Calculated properties

* Ni5AlSe2 (nickel aluminum selenide) (I4/mmm), two-dimensional crystal, 1 ML: PBEsol+DMFT largest screened d-shell local moment in the paramagnetic phase 0.079 μB, instantaneous d-shell moment (maximum over sites) 1.020 μB, quasi-particle mass in units of the bare band mass 1.401
* Sc2TiO5 (Cmcm), (001) surface, 20.0 Å film: PBEsol+DMFT largest screened d-shell local moment in the paramagnetic phase 0.000 μB, instantaneous d-shell moment (maximum over sites) 1.191 μB
* Heusler TiCo2Al, chromium at the titanium position (Cr_Ti), 1/8 substitution: PBEsol+DMFT largest screened d-shell local moment in the paramagnetic phase 2.862 μB, instantaneous d-shell moment (maximum over sites) 3.249 μB
* Mn7PdN2 (manganese palladium nitride) (P4/mmm), carbon at the nitrogen position (C_N), 1/8 substitution: PBEsol+DMFT largest screened d-shell local moment in the paramagnetic phase 3.326 μB, instantaneous d-shell moment (maximum over sites) 3.534 μB
* Zr-Ru-Fe compound Zr3RuFe2 (P4/mmm), (101)-oriented surface, 9.0 Å thick layer: PBEsol+DMFT largest screened d-shell local moment in the paramagnetic phase 0.570 μB, instantaneous d-shell moment (maximum over sites) 1.816 μB, quasi-particle mass in units of the bare band mass 1.384
* ordered Hf0.75Ti0.25N (C2/m), oxygen at the nitrogen position (O_N) (site 1 of 5), 1/24 substitution: PBEsol+DMFT largest screened d-shell local moment in the paramagnetic phase 0.213 μB, instantaneous d-shell moment (maximum over sites) 1.480 μB
* NbCoC2 (niobium cobalt carbide) (P4/mmm): PBEsol+DMFT largest screened d-shell local moment in the paramagnetic phase 0.203 μB, instantaneous d-shell moment (maximum over sites) 1.617 μB, quasi-particle mass in units of the bare band mass 1.269
* CrP (I41md), (100) surface, 9.0 Å film: PBEsol+DMFT largest screened d-shell local moment in the paramagnetic phase 3.669 μB, instantaneous d-shell moment (maximum over sites) 3.870 μB
* ZrFe4Si2 (zirconium iron silicide) (P42/mnm), (001)-oriented surface, 5.5 Å thick layer: PBEsol+DMFT largest screened d-shell local moment in the paramagnetic phase 2.002 μB, instantaneous d-shell moment (maximum over sites) 2.451 μB
* Ir-Pt-Ni compound IrPt4Ni7 (P-3m1), palladium at the nickel position (Pd_Ni) (site 1 of 4), 14.3% Pd-doped: PBEsol+DMFT largest screened d-shell local moment in the paramagnetic phase 0.477 μB, instantaneous d-shell moment (maximum over sites) 1.068 μB
* ScFe4P2 (scandium iron phosphide) (P42/mnm), (001)-oriented surface, 5.3 Å thick layer: PBEsol+DMFT largest screened d-shell local moment in the paramagnetic phase 1.714 μB, instantaneous d-shell moment (maximum over sites) 2.289 μB, quasi-particle mass in units of the bare band mass 3.270
* V-Ni-Ga compound V4NiGa (Cmmm), (010)-oriented surface, 6.2 Å thick layer: PBEsol+DMFT largest screened d-shell local moment in the paramagnetic phase 0.656 μB, instantaneous d-shell moment (maximum over sites) 2.099 μB, quasi-particle mass in units of the bare band mass 1.619
* CoSe (R-3m): PBEsol+DMFT largest screened d-shell local moment in the paramagnetic phase 0.333 μB, instantaneous d-shell moment (maximum over sites) 1.525 μB, quasi-particle mass in units of the bare band mass 1.600
* stannite copper zinc germanium sulfide, chromium at the copper position (Cr_Cu), 1/10 substitution: PBEsol+DMFT largest screened d-shell local moment in the paramagnetic phase 4.633 μB, instantaneous d-shell moment (maximum over sites) 4.675 μB
* MnCuSn2S6 (Pm): PBEsol+DMFT largest screened d-shell local moment in the paramagnetic phase 4.185 μB, instantaneous d-shell moment (maximum over sites) 4.272 μB
* TiMnFeAl (F-43m), (110) surface, 4.1 Å film: PBEsol+DMFT largest screened d-shell local moment in the paramagnetic phase 2.391 μB, instantaneous d-shell moment (maximum over sites) 2.857 μB
* Zr2VAuN (zirconium vanadium gold nitride) (P4/mmm), chromium at the vanadium position (Cr_V), 25% Cr-doped: PBEsol+DMFT largest screened d-shell local moment in the paramagnetic phase 2.615 μB, instantaneous d-shell moment (maximum over sites) 3.123 μB
* LaMn2SiN (Cmcm): PBEsol+DMFT (remark: not the ground state) largest screened d-shell local moment in the paramagnetic phase 1.552 μB, instantaneous d-shell moment (maximum over sites) 2.489 μB
* Ir-Co-Al compound IrCo5Al2 (Amm2), neutral missing iridium atom (v_Ir), supercell size: 32 atoms: PBEsol+DMFT largest screened d-shell local moment in the paramagnetic phase 0.979 μB, instantaneous d-shell moment (maximum over sites) 1.654 μB
* NiTe2V2O10 (P-1), neutral missing oxygen atom (Va_O) (next to 1 Ni and 2 Te), supercell size: 30 atoms: PBEsol+DMFT largest screened d-shell local moment in the paramagnetic phase 1.796 μB, instantaneous d-shell moment (maximum over sites) 1.862 μB
* InFeB2O6 (R-3), Hg substituting for In, 1 in 7: PBEsol+DMFT (remark: not the ground state) largest screened d-shell local moment in the paramagnetic phase 4.734 μB, instantaneous d-shell moment (maximum over sites) 4.758 μB
* Pt5NiGeSi2 (I-4m2): PBEsol+DMFT largest screened d-shell local moment in the paramagnetic phase 0.061 μB, instantaneous d-shell moment (maximum over sites) 0.973 μB, quasi-particle mass in units of the bare band mass 1.077
* Fe-Rh-Pd compound Fe4RhPd4 (I4/mmm): PBEsol+DMFT largest screened d-shell local moment in the paramagnetic phase 2.770 μB, instantaneous d-shell moment (maximum over sites) 2.928 μB
* V-Mn-Ru-Zn compound VMnRuZn (F-43m), palladium at the ruthenium position (Pd_Ru), 1/8 substitution: PBEsol+DMFT largest screened d-shell local moment in the paramagnetic phase 2.263 μB, instantaneous d-shell moment (maximum over sites) 2.827 μB